Pt2Ge2TeSe (P21), 2 + 2 superlattice; DFT-r2SCAN; formation energy from the elements -0.52 eV/atom
ScCoBC (Pmm2), 3 + 3 superlattice; rVV10 (remark: doubtful: it includes the strain energy of another functional's geometry); formation energy from the elements -0.30 eV/atom
MnCo2 (Fmmm, orthorhombic); DFT-PBEsol; computed electronic band gap 0.00 eV
SnBiSe3 (P21/m, monoclinic); rev-vdW-DF2; volume per atom 27.5 Å³/atom
Ba4CuAuAs2 (P4/nmm, tetragonal), (2,2) superlattice; SevenNet-0 (machine-learned potential); formation energy from the elements -0.78 eV/atom
YbPdPtPb (P4/mmm), 3 + 3 superlattice; DFT-r2SCAN (remark: doubtful: two programs disagree under PBEsol); formation energy from the elements -0.67 eV/atom
TiRhCu4 (F-43m, cubic); HISS; volume per atom 12.6 Å³/atom
MnCdSe2 (P-3m1, trigonal), (1,1) superlattice; DFT-r2SCAN; volume per atom 21.8 Å³/atom
Ni2BiSb (Amm2); DFT-PBEsol; volume per atom 17.3 Å³/atom
Ti2TaNbC3 (P21/m), 2 + 2 superlattice; DFT-r2SCAN; volumetric mass density 8.009 g/cc; mean nearest-neighbour distance 2.131 Å; length of lattice vector a 5.371 Å; lattice parameter b 3.116 Å; cell parameter along the c axis 10.20 Å; β (conventional cell) 99.73 degrees
CsRbKCu3AsP (R3m), 1 + 1 superlattice; DFT (LDA); hole eff. mass (directional harmonic avg.) 1.065 m_e
IrGe (P63/mmc, hexagonal); DFT-r2SCAN; volumetric mass density 13.56 g/cc; mean nearest-neighbour distance 2.535 Å; length of lattice vector a 3.690 Å; cell parameter along the c axis 5.498 Å; Ge–neighbour distance averaged over the 6 closest atoms 2.535 Å
CVMo (P-3m1, trigonal), (2,2) superlattice; v2-sregTM; N(E) within ~0.4 eV of EF 0.517 states/eV per atom
TlAgS (P4/nmm, tetragonal); DFT-HSE06; strong-absorption onset (α = 10 μm⁻¹) 2.173 eV; reflectivity at 589 nm 30.05 %; refractive index at a wavelength of 589 nm 3.372; extinction coefficient at 589 nm 0.409; refractive index at a wavelength of 193 nm 1.999; extinction coefficient at 193 nm 1.893
LaAg2AlIn (I4mm), 1 + 1 superlattice; DFT-r2SCAN; N(E) within ~0.4 eV of EF 0.566 states/eV per atom
FeIr4ZnGa2 (P4/mmm, tetragonal); DFT (LDA); compression modulus 269 GPa
MgMnW2O8 (P-1, triclinic), (2,2) superlattice; DFT-PBEsol (remark: not the ground state); largest single-site spin moment (m_max) 4.064 Bohr magnetons
TaRhCuPt3 (R3m, rhombohedral); DFT-PBEsol; volume per atom 15.0 Å³/atom
Ta2Ti2WRu3 (P4mm), 2 + 2 superlattice; DFT-r2SCAN; computed electronic band gap 0.00 eV
ZrRu2SiGe (Pmmn, orthorhombic), (2,2) superlattice; PET-OMAD-S (machine-learned potential); compression modulus 175 GPa
DyAsO4 (I41/amd); DFT-r2SCAN; largest single-site spin moment (m_max) 4.920 Bohr magnetons
Hf2Ti3Rh (R-3m, rhombohedral); SevenNet-0 (machine-learned potential); elastic stiffness constant C44 16.59 GPa; νH 0.451; longitudinal sound speed in the polycrystalline material 4.033 km s⁻¹; transverse sound velocity vt of the polycrystalline aggregate 1.211 km s⁻¹; Debye temperature (elastic) 156.4 K
ZrTiCl4Br4 (P-1, triclinic), (2,2) superlattice; HSE06+D3 (remark: doubtful: two programs disagree under rev-vdW-DF2); lattice parameter b 8.064 Å
TaVIr2 (P4/mmm, tetragonal), (1,1) superlattice; RPA@r2SCAN; formation energy from the elements -0.59 eV/atom